Computed values

* orthorhombic NH4PO2F2 (space group No. 62): r2SCAN+rVV10 shifted to the HSE06 gap absorption threshold for vertical transitions at α = 1 μm⁻¹ 7.82 eV, calculated absorption onset energy minus bandgap 0.41 eV, absorption threshold for vertical transitions at α = 10 μm⁻¹ 9.29 eV, optical absorption coefficient for vertical transitions at a wavelength of 589 nm 0.00 per μm, ideal solar cell efficiency η (thickness L = 0.5 μm, direct absorption) 0.0 %
* triclinic C14H6Ag2N2O10U (space group No. 2): r2SCAN+rVV10 shifted to the HSE06 gap absorption threshold for vertical transitions at α = 1 μm⁻¹ 3.57 eV, calculated absorption onset energy minus bandgap 0.07 eV, absorption threshold for vertical transitions at α = 10 μm⁻¹ 4.33 eV, optical absorption coefficient for vertical transitions at a wavelength of 589 nm 0.00 per μm, ideal solar cell efficiency η (thickness L = 0.5 μm, direct absorption) 0.7 %